bare Ru(0001), reaction Ru(tmm)(CO)3 → Ru(tmm)(CO)2* + CO* (Ru(tmm)(CO)3 = tricarbonyl(trimethylenemethane)ruthenium) at a full inhibitor layer of iodoethane (bound by EtI → C2H4* + I* + ½ H2; 2.5 per nm²), less one molecule per cell,, 1.57 nm² cell, gas at 10 Pa
functional: transition-state theory on optB88-vdW//r2SCAN+rVV10
remark: not checked against measurements; from a constrained structure, not a true saddle; the inhibitors move aside, over an unknown barrier; the product can fall back, so it assumes a further step that takes 1 s; with estimated vibrations
log10 of the net rate per site in s⁻¹ at 150 °C, ignoring competing reactions: -1.8
log10 of the net rate per site in s⁻¹ at 250 °C, ignoring competing reactions: -1.5
log10 of the net rate per site in s⁻¹ at 350 °C, ignoring competing reactions: -1.2

amorphous Si3N4 with surface densities of 4.3 NH2 and 4.3 NH per nm², reaction [C2H3O2]* + Mo(CO)6 → [C2H3O2]Mo(CO)5* + CO at a full inhibitor layer of acetic acid (bound by AcOH + NH2* → C2H3O2* + NH3; 4.3 per nm²), 1.16 nm² supercell, gas pressure 10 Pa
functional: transition-state theory on HSE06-D3(BJ)//r2SCAN+rVV10
remark: not checked against measurements; its edge-sharing tetrahedra may be unusually reactive; one patch of a glass that a learned potential made; the slab has a lower form; with estimated vibrations
log10 of the net rate per site in s⁻¹ at 150 °C, ignoring competing reactions: -10.4
log10 of the net rate per site in s⁻¹ at 250 °C, ignoring competing reactions: -8.5
log10 of the net rate per site in s⁻¹ at 350 °C, ignoring competing reactions: -7.2

amorphous HfO2 with 6.7 OH per nm², carrying the product of O-H* + RuO4 → O-RuO3(OH)*, reaction RuO3(OH)* + H2 → RuHO2(OH)2*, 1.19 nm² supercell, gas pressure 10 Pa
functional: transition-state theory on rev-vdW-DF2//r2SCAN+rVV10
remark: not checked against measurements; its electronic state is in doubt; one patch of a glass that a learned potential made; other bonds change too; the product can fall back, so it assumes a further step that takes 1 s; with estimated vibrations
log10 of the net rate per site in s⁻¹ at 150 °C, ignoring competing reactions: -18.6
log10 of the net rate per site in s⁻¹ at 250 °C, ignoring competing reactions: -14.5
log10 of the net rate per site in s⁻¹ at 350 °C, ignoring competing reactions: -11.7
log10 of the net rate per site in s⁻¹ at 450 °C, ignoring competing reactions: -10.3

clean Mo(110) surface, reaction Hf(NMe2)4 → C8H23HfN4* + H* (by C-H scission; Hf(NMe2)4 = tetrakis(dimethylamido)hafnium) at a full inhibitor layer of butylphosphonic acid (bound by BuPO3H2 → PC4H10O3* + ½ H2; 5.9 per nm²), 1.54 nm² supercell, gas pressure 10 Pa
functional: transition-state theory on rev-vdW-DF2//r2SCAN+rVV10
remark: not checked against measurements; a surface atom is drawn up, over an unknown barrier; from a constrained structure, not a true saddle; its electronic state is in doubt; the final products' energy is unknown; the inhibitors move aside, over an unknown barrier; with estimated vibrations
log10 of the net rate per site in s⁻¹ at 150 °C, ignoring competing reactions: -121.1
log10 of the net rate per site in s⁻¹ at 250 °C, ignoring competing reactions: -99.1
log10 of the net rate per site in s⁻¹ at 350 °C, ignoring competing reactions: -84.2

amorphous Al2O3 with 7.2 OH per nm², reaction [C5HF6O2]* + MoO2Cl2 → Cl* + [C5HF6O2]MoO2Cl at a full inhibitor layer of hexafluoroacetylacetone (enol) (bound by Hhfac + OH* → C5HO2F6* + H2O; 2.7 per nm²), less one molecule per cell,, 1.11 nm² cell, gas at 10 Pa
functional: transition-state theory on rev-vdW-DF2//r2SCAN+rVV10
remark: not checked against measurements; from a constrained structure, not a true saddle; one patch of a glass that a learned potential made; the constraint may raise the top; the products lie above the transition state; the slab has a lower form; with estimated vibrations
log10 of the net rate per site in s⁻¹ at 250 °C, ignoring competing reactions: -11.4
log10 of the net rate per site in s⁻¹ at 400 °C, ignoring competing reactions: -9.5
log10 of the net rate per site in s⁻¹ at 550 °C, ignoring competing reactions: -8.2

bare W(110), reaction MoCl5 → MoCl4* + Cl* at a full inhibitor layer of benzaldehyde (bound by benzaldehyde → C7H5O* + ½ H2; 2.0 per nm²), 1.48 nm² cell, gas at 10 Pa
functional: transition-state theory on optB88-vdW//r2SCAN+rVV10
remark: not checked against measurements; an unconfirmed saddle; other bonds change too; the inhibitors move aside, over an unknown barrier; the product can fall back, so it assumes a further step that takes 1 s; with estimated vibrations
log10 of the net rate per site in s⁻¹ at 250 °C, ignoring competing reactions: -12.8
log10 of the net rate per site in s⁻¹ at 400 °C, ignoring competing reactions: -10.6
log10 of the net rate per site in s⁻¹ at 550 °C, ignoring competing reactions: -11.2

pristine (100) surface of TiN, reaction HfCp(NMe2)3 → C11H22HfN3* + H* (by C-H scission, with the H going to the surface's N; HfCp(NMe2)3 = (cyclopentadienyl)tris(dimethylamido)hafnium), 1.16 nm² supercell, gas pressure 10 Pa
functional: transition-state theory on rev-vdW-DF2//r2SCAN+rVV10
remark: this method missed its lab check on sticking probabilities; crowded by its periodic images; the product can fall back, so it assumes a further step that takes 1 s; with estimated vibrations
log10 of the net rate per site in s⁻¹ at 150 °C, ignoring competing reactions: -13.2
log10 of the net rate per site in s⁻¹ at 250 °C, ignoring competing reactions: -14.4
log10 of the net rate per site in s⁻¹ at 350 °C, ignoring competing reactions: -15.3
log10 of the net rate per site in s⁻¹ at 450 °C, ignoring competing reactions: -15.9

dried amorphous SiO2 surface exposing strained Si sites (free OH density 1.4 nm⁻²), reaction GeH4 → GeH3* + H* (with the H going to the surface's O, opening one of the surface's Si-O bonds), 1.45 nm² supercell, gas pressure 10 Pa
functional: transition-state theory on optB88-vdW//r2SCAN+rVV10
remark: r2SCAN+rVV10 missed its lab check on sticking probabilities; one patch of a glass that a learned potential made; the slab has a lower form
log10 of the net rate per site in s⁻¹ at 150 °C, ignoring competing reactions: -9.0
log10 of the net rate per site in s⁻¹ at 250 °C, ignoring competing reactions: -6.9
log10 of the net rate per site in s⁻¹ at 350 °C, ignoring competing reactions: -5.4
log10 of the net rate per site in s⁻¹ at 450 °C, ignoring competing reactions: -4.5

a-TiO2 (4.1 OH/nm²), reaction [C5H5N]H* + Hf(NMe2)4 → [C5H5N]Hf(NMe2)3* + HNMe2 (Hf(NMe2)4 = tetrakis(dimethylamido)hafnium) at a full inhibitor layer of pyridine (bound by pyridine + H* → C5H6N*; 1.4 per nm²), 1.46 nm² supercell, gas pressure 10 Pa
functional: transition-state theory on optB88-vdW//r2SCAN+rVV10
remark: not checked against measurements; a lower path may exist; from a constrained structure, not a true saddle; one patch of a glass that a learned potential made; the reference layer relaxed to a lower form; the top may be a constrained point on the way into the layer; with estimated vibrations
log10 of the net rate per site in s⁻¹ at 150 °C, ignoring competing reactions: 2.4
log10 of the net rate per site in s⁻¹ at 250 °C, ignoring competing reactions: 3.5
log10 of the net rate per site in s⁻¹ at 350 °C, ignoring competing reactions: 2.6

bare Cu(111), reaction HfCp(NMe2)3 → Hf(C5H5)(NMe2)2* + NMe2* (HfCp(NMe2)3 = (cyclopentadienyl)tris(dimethylamido)hafnium) at a full inhibitor layer of hexanethiol (bound by HexSH → C6H13S* + ½ H2; 6.1 per nm²), 1.48 nm² cell, gas at 10 Pa
functional: transition-state theory on rev-vdW-DF2//r2SCAN+rVV10
remark: not checked against measurements; a surface atom is drawn up, over an unknown barrier; from a constrained structure, not a true saddle; its electronic state is in doubt; the final products' energy is unknown; with estimated vibrations
log10 of the net rate per site in s⁻¹ at 150 °C, ignoring competing reactions: -47.6
log10 of the net rate per site in s⁻¹ at 250 °C, ignoring competing reactions: -39.6
log10 of the net rate per site in s⁻¹ at 350 °C, ignoring competing reactions: -34.1

a-Ta2O5 (4.7 OH/nm²), reaction O-H* + Ru(EtCp)2 → O-Ru(EtCp)* + EtCpH (Ru(EtCp)2 = bis(ethylcyclopentadienyl)ruthenium) at a full inhibitor layer of butanethiol (bound by BuSH + OH* → C4H9S* + H2O; 3.1 per nm²), less one molecule per cell,, 1.27 nm² supercell, gas pressure 10 Pa
functional: transition-state theory on r2SCAN+rVV10
remark: not checked against measurements; no saddle was found; one patch of a glass that a learned potential made; the products lie above the transition state; the slab has a lower form; with estimated vibrations
log10 of the net rate per site in s⁻¹ at 150 °C, ignoring competing reactions: -8.5
log10 of the net rate per site in s⁻¹ at 250 °C, ignoring competing reactions: -5.2
log10 of the net rate per site in s⁻¹ at 350 °C, ignoring competing reactions: -3.7